DFT results

According to PET-OMAD-S+D3(BJ) (machine-learned potential), HgZnTeSe (P3m1) has a shear modulus (Hill average) of 11.52 GPa, a Young's modulus (Hill average) of 32.14 GPa, an elastic constant C11 of 59.69 GPa, an elastic constant C12 of 44.92 GPa, an elastic constant C13 of 41.24 GPa and an elastic constant C33 of 95.24 GPa.

According to DFT (r2SCAN), Na2S3 (Cmc21) has a volume of 21 Å³ per atom.

According to DFT (PBEsol), the (10-10) surface plane of Ti3CN2 (P-3m1) (slab thickness = 10.4 Å) has a surface energy of 3.4 J/m².

At the DFT (r2SCAN) level, NbTa2HfC4 (C2/m) shows a lattice constant a of 10.58 Å, a lattice constant b of 3.186 Å, a lattice constant c of 5.518 Å, a density of 12.36 g/cm³, a mean distance to the nearest neighbour of 2.235 Å and a β of the conventional cell of 100.0 °.